First-principles data

| crystal | case | theory | remark | result |
|---|---|---|---|---|
| dissociation of surface-bound cyclo[CH(SiI3)CHCHCHCH] into cyclo[CH(SiI2)CHCHCHCH]* and I* on Mo3Si(110) terminated by Si | - | optB88-vdW//rev-vdW-DF2 | not checked against measurements | reaction energy with each species adsorbed separately -0.89 eV |
| HfAl2O5 glass | reaction Al-O + NH3 → Al-NH2 + H-O of one molecule with one Al-O bond, at one 1.83 Å bond picked for a low transition state and for a low product, with the attacked Al bonded to 4 O, and the leaving O to 2 Al and 1 Hf at angles of 109° and 132° to the bond | PBE0-D3(BJ) on r2SCAN+rVV10 geometries | the same calculation in r2SCAN+rVV10 missed its lab check on reaction energies; a learned potential made the glass; other bonds change too; the search is unsure in glasses with a metal | E(product) − E(empty glass) − E(free molecule) -0.20 eV |
| AlH(CH3)2* fragmentation step giving AlH(CH3)* + CH3* on a θ-CuAl2(001) slab terminated by Al | - | RPBE//rev-vdW-DF2 | this method puts whole depositions too far uphill | reaction energy with each species adsorbed separately -0.19 eV |
| fluorinated β-Ga2O3(010), θ(F) = 11.6 nm⁻² | ligand transfer F* + AlCl(CH3)2 → Cl* + AlF(CH3)2, which hands Cl to a top Ga atom (originally bonded to 3 F and 2 O; already with 2 Cl in place of as many F), in-plane supercell area: 1.37 nm2 | HSE06-D3(BJ)//r2SCAN+rVV10 | not checked against measurements; other bonds change too; the surface is metastable, as it has a lower form | final-state energy before desorption, relative to the separated reactants -1.70 eV |
| the reaction cyclo[CCHCHCHCH]* → cyclo[CCCHCHCH]* + H* on Ni/Si-terminated NiSi(111) | - | RPBE//rev-vdW-DF2 | not checked against measurements | reaction energy with each species adsorbed separately -0.54 eV |
| clean ruthenium (0001) surface | reaction [C2H3O2]* + Ru(chd)(CO)3 → [C2H3O2]Ru(chd)(CO)2* + CO (Ru(chd)(CO)3 = tricarbonyl(1,3-cyclohexadiene)ruthenium) at a full inhibitor layer of acetic acid (bound by AcOH → C2H3O2* + ½ H2; 7.6 per nm²), less one molecule per cell,, 1.57 nm² periodic slab model | r2SCAN+rVV10 | not checked against measurements | reaction energy to the adsorbed products, relative to the separated reactants 1.44 eV; reaction energy from the separated reactants to the separated products 1.60 eV |
| MoF6* + B* → MoF5* + BF* step on the (111) surface of Mo | - | r2SCAN+rVV10//rev-vdW-DF2 | this method puts whole depositions too far uphill | reaction energy with each species adsorbed separately -2.25 eV |
| reaction Rh(Cp)* + H* → Rh* + CpH* on Rh(211) | - | RPBE//rev-vdW-DF2 | this method puts whole depositions too far uphill | reaction energy with each species adsorbed separately 0.30 eV |
| hydroxylated monoclinic ZrO2(-111), with 4.5 bridging OH per nm² | reaction O-H* + MoO2Cl2 → O-MoO2Cl* + HCl at a full inhibitor layer of trimethoxy(propyl)silane (bound by Si(nPr)(OMe)3 + H* → SiC5H13O2* + CH4O; 2.3 per nm²), 1.33 nm² cell | r2SCAN+rVV10 | not checked against measurements; other bonds change too | reaction energy to the adsorbed products, relative to the separated reactants 0.53 eV; reaction energy from the separated reactants to the separated products -0.16 eV |
| the reaction CH3NH* → CH3* + NH* on Si-terminated NbSi2(10-12) | - | rev-vdW-DF2 | not checked against measurements; the surface itself rearranges | reaction energy with each species adsorbed separately -0.69 eV |
| the reaction (Cp)* → cyclo[CCHCHCHCH]* + H* on Al-terminated RuAl(100) | - | optB88-vdW//rev-vdW-DF2 | not checked against measurements | reaction energy with each species adsorbed separately 0.32 eV |
| the reaction CHOH* → COH* + H* on Sc/Si-terminated ScSi(010) (axes c < a < b) | - | RPBE//rev-vdW-DF2 | not checked against measurements; the program warned about an electronic state | reaction energy with each species adsorbed separately 0.19 eV |
| OH-terminated amorphous TiO2 (4.1 OH nm⁻²) | reaction Ru(tmm)(CO)3 → Ru(tmm)(CO)2* + CO (Ru(tmm)(CO)3 = tricarbonyl(trimethylenemethane)ruthenium) at a full inhibitor layer of pyridine (bound by pyridine + H* → C5H6N*; 1.4 per nm²), 1.46 nm² periodic slab model | ωB97M-V//r2SCAN+rVV10 | not checked against measurements; one patch of a glass that a learned potential made; the reference layer relaxed to a lower form; the separated products may be too high | reaction energy from the separated reactants to the separated products 0.32 eV |
| scission of surface-bound CCHCHCHC into surface-bound CHCHCHC and a carbon adatom on Ir(111) | - | rev-vdW-DF2 | not checked against measurements | reaction energy with each species adsorbed separately 0.59 eV |
| clean (100) surface of TiN | reaction Mo(PhEt)2 → C16H19Mo* + H* (by C-H scission, on the surface's metal atoms; Mo(PhEt)2 = bis(ethylbenzene)molybdenum) at a full inhibitor layer of ethanol (bound by EtOH → C2H5O* + ½ H2; 6.7 per nm²), 1.78 nm² periodic slab model | optB88-vdW//r2SCAN+rVV10 | not checked against measurements; other bonds change too | reaction energy to the adsorbed products, relative to the separated reactants 1.82 eV |
| Si0.5Ge0.5(100)-(2×1) with its dimer atoms each bearing one F | etch step (*Ge)SiF3 + F2(g) → *GeF + SiF4(g) (F2 breaking the last Si-Ge back bond; once the site has reacted with 2 F2), site with one Si atom initially bonded to three F (1.56, 1.59, 1.59 Å) and one Ge (2.36 Å), 1.22 nm² surface cell | rev-vdW-DF2//r2SCAN+rVV10 | not checked against measurements; one random arrangement of the alloy | reaction energy from the separated reactants to the separated products -6.65 eV |